DFT results

We ran DFT-r2SCAN on a Zn atom (bonded to 4 O and 1 H; to 5 O without the defect; 1.75 Å from the defect) at interstitial H (charge -1; as H on metal; nearest metals Zn at 1.6 Å, Zn at 1.8 Å, Ga at 2.6 Å, Zn at 2.7 Å and In at 3.2 Å) in non-crystalline InGaZnO4 (remark: such values missed their lab check; a learned potential made the glass; usually not the lowest form at this charge) and found that its QCC C_Q for Zn-67 is -15.0 MHz and its electric field gradient asymmetry parameter is 0.74.